Simulation summary

At the r2SCAN+rVV10 level, CF4 precursor or reactant on an unpassivated α-Al2O3(0001) surface (non-dissociative adsorption, θ = 0.73 nm⁻²) (remark: not checked against measurements) shows an adsorption energy (negative if bound) of -0.45 eV.
At the HSE06-D3//r2SCAN+rVV10 level, (di-sec-butylamino)silane adsorbed on α-cristobalite SiO2(101) with 4.9 single silanols per nm² (non-dissociative adsorption, θ = 0.61 nm⁻²) (remark: the same calculation in r2SCAN+rVV10 missed its lab check) shows an adsorption energy (negative if bound) of -0.80 eV.
At the rev-vdW-DF2//r2SCAN+rVV10 level, SOCl2 adsorbed on Si(100)-(2×1) with one OH and one H per dimer, all OH on the same side of the row (non-dissociative adsorption, θ = 0.85 nm⁻²) (remark: not checked against measurements; at best metastable, as a reacted form is lower in r2SCAN+rVV10) shows an adsorption energy (negative if bound) of -0.49 eV.
According to r2SCAN+rVV10, Hf(NEt2)4 adsorbed on hydroxylated monoclinic HfO2(-111), with 2.3 terminal OH and 2.3 bridging OH per nm² (non-dissociative adsorption, θ = 0.57 nm⁻²) (remark: not checked against measurements; at best metastable, as a reacted form is lower in r2SCAN+rVV10) has an adsorption energy (negative if bound) of -1.74 eV.
At the RPBE//rev-vdW-DF2 level, Mo(N(CH3)2)4 adsorbed on Mo(110) (remark: the same calculation in rev-vdW-DF2 missed its lab check; some starts fell apart, so it may be short-lived) shows an adsorption energy (negative if bound) of -0.48 eV and a formation energy (against Mo(s), CH4(g), NH3(g) and H2(g)) of 10.46 eV.
At the ωB97M-V//r2SCAN+rVV10 level, BuSH adsorbed on β-Si3N4(0001) with 6.0 F and 6.0 NH per nm² (non-dissociative adsorption, θ = 0.67 nm⁻²) (remark: not checked against measurements) shows an adsorption energy (negative if bound) of -0.59 eV.